First-principles data

Compound	Space group	Method	in-plane strain for the best simple symmetry-conserving match to (111)-oriented SrTiO3 [%]
Al13Ti3O21	P-3	r²SCAN	0.0